DFT results

compound & symmetry & functional & result \\
\hline
PdAs4 & No. 14 & r²SCAN+DMFT at 600 K with a fixed double counting, paramagnetic & energy gap from paramagnetic DMFT 0.0 eV; mass renormalisation factor within DMFT 1.03; DMFT-calculated electronic heat capacity coefficient per f.u. 4.0 mJ/(mol K²); highest DMFT-calculated instantaneous local moment along the quantization axis 0.83 μB; maximum single-axis long-lived local moment of the paramagnetic phase from DMFT 0.05 μB \\
Dy2MgS4 & Fd-3m & DFT (r2SCAN) & incompressibility 68 GPa \\
Sr2Mg3O5 & No. 59 & DFT (r2SCAN) & enthalpy of formation -2.9 eV/atom \\
TaMoCo4ZnGa & No. 123 & DFT (r2SCAN) & incompressibility 219 GPa \\